DFT results

Task: estimate the RPBE result for Pt3Pb2TeS in R3m, No. 160.
Answer: DOS within ~0.4 eV of EF 0.296 states/eV per atom

Task: estimate the GGA-PBEsol result for PdPtAs4 in C2, No. 5 (2 + 2 superlattice).
Answer: average volume per atom 19.5 Å3/atom

Q: What does HSE give for a sheet of MoS2 (two layers, parallel, S over S)?
A: The conduction band minimum below the vacuum level is 4.01 eV.

Q: What does GGA-PBE give for HgPbO3 in R-3c, No. 167?
A: The average volume per atom is 15.1 Å3/atom.

Task: estimate the GLLB-SC result for Sn2TeS3 in C2 (remark: doubtful).
Answer: hole effective mass (harmonic mean over directions) 0.751 mₑ

Q: What does PBE+D3(BJ) give for an ultrathin sheet of InGaTe2 (two layers, parallel, Te over Te) (remark: doubtful)?
A: The ionization potential is 5.19 eV.

As measured, Co (Fm-3m) has a saturation moment per atom of 1.7 μB (fcc, bulk phase value).
Task: estimate the PW91 result for Co in Fm-3m.
Answer: magnetic moment 1.65 μ_B/atom

Task: estimate the GGA-PBEsol result for TaNbSi2C4 in P3m1, No. 156 (1 + 1 superlattice).
Answer: ΔEf 0.11 eV per atom

Task: estimate the revPBE result for WRu2Co in P-6m2, No. 187.
Answer: average volume per atom 14.0 Å3/atom

Task: estimate the PBE+D3(BJ) result for PtPdTe4 in P2/m, No. 10.
Answer: lattice parameter a 5.081 angstrom, unit-cell edge length b 4.050 angstrom, unit-cell edge length c 7.017 angstrom, density 9.337 g/cm3, mean nearest-neighbour distance 2.700 angstrom and interaxial angle β in the conventional cell 90.24 degrees

Q: What does PBE+D3(BJ) give for an ultrathin sheet of platinic oxide (two layers, parallel, O over O)?
A: The ionization potential is 6.93 eV.

Task: estimate the MEAM (force field) result for MnFeCo6 in Pmm2, No. 25 (1 + 1 superlattice).
Answer: average volume per atom 11.2 Å3/atom

Q: What does GGA-PBE give for TaNbAsP in Imm2?
A: The DOS within ~0.4 eV of EF is 0.266 states/eV per atom.

Q: What does DFT-LDA give for an ultrathin sheet of BiSbTe3 (two layers, parallel, Te over Te)?
A: The conduction band minimum below the vacuum level is 4.59 eV.

Q: What does GGA-PBEsol give for Sc2In in P63/mmc, No. 194 (remark: doubtful)?
A: The DOS within ~0.4 eV of EF is 1.133 states/eV per atom.

Task: estimate the PET-OMat-S (machine-learned potential) result for Ti2TaAlC2 in P63/mmc.
Answer: average volume per atom 13.1 Å3/atom

Task: estimate the SCAN result for Nb2Mo4IrPt in Pm, No. 6.
Answer: DOS within ~0.4 eV of EF 0.969 states/eV per atom

Q: What does PBE+D3(BJ) give for an ultrathin sheet of MoSSe?
A: The computed VBM–CBM gap is 1.66 eV.

In the lab, Si (P63/mmc) shows a = 3.8, c = 6.28 Å (Si(IV), hexagonal hP4, 293 K, metastable phase). In the lab, Si (α) shows a density of 2.33 g/cm³ (298 K).
Task: estimate the GGA-PBEsol result for hexagonal diamond elemental silicon.
Answer: density 2.319 g/cm3, mean nearest-neighbour distance 2.351 angstrom, lattice parameter a 3.830 angstrom, unit-cell edge length c 6.332 angstrom and average distance d_avg from Si to the 4 nearest atoms 2.355 angstrom

Q: What does PBE+D3(BJ) give for AlAsS2Se2 in P-4, No. 81?
A: The hole effective mass (harmonic mean over directions) is 0.638 mₑ.

Task: estimate the GLLB-SC result for AlGaP2 in P-4m2 (1 + 1 superlattice).
Answer: conduction-band effective mass 0.55 mₑ

Task: estimate the GGA-PBEsol result for Nb2TiMoN4 in P-3m1, No. 164 (1 + 1 superlattice).
Answer: ΔEf -1.38 eV per atom

Q: What does GGA-PBE give for Pb4TeSSe2 in P4mm, No. 99 (1 + 1 superlattice) (remark: doubtful: it includes the strain energy of another functional's geometry)?
A: The ΔEf is -0.47 eV per atom.

Task: estimate the WC result for AlGaN2 in P3m1, No. 156 (1 + 1 superlattice).
Answer: average volume per atom 10.9 Å3/atom